* Tb6Ni2Sn [Immm]: DFT-r2SCAN density 8.59 g/cm³, states at Fermi level 0.85 per eV per atom
* Co2P3 [Cmc21], spin-restricted: DFT-r2SCAN density 5.58 g/cm³, cohesive energy 4.33 eV/atom, states at Fermi level 0.398 per eV per atom
* GaAlS3 [P-3m1]: r2SCAN+D4 density 3.16 g/cm³, energy above competing phases 95 meV/atom
* TlMnSbO6 [P312]: r2SCAN+U density 7.41 g/cm³, energy above competing phases -9 meV/atom
* Ba2TeF2 [I4/mmm]: r2SCAN+rVV10 density 5.54 g/cm³, energy above competing phases -20 meV/atom, cohesive energy 5.14 eV/atom
* La2InGe2 [P4/mbm]: DFT-PBE density 6.69 g/cm³, energy above competing phases -34 meV/atom, cohesive energy 4.42 eV/atom, states at Fermi level 0.52 per eV per atom
* LaNiGe3 [I4mm]: DFT-r2SCAN density 7.34 g/cm³, energy above competing phases 12 meV/atom, cohesive energy 4.68 eV/atom, states at Fermi level 0.22 per eV per atom
* ThIr3 [R-3m]: DFT-PBE density 18.10 g/cm³, energy above competing phases -17 meV/atom, cohesive energy 7.74 eV/atom, states at Fermi level 0.69 per eV per atom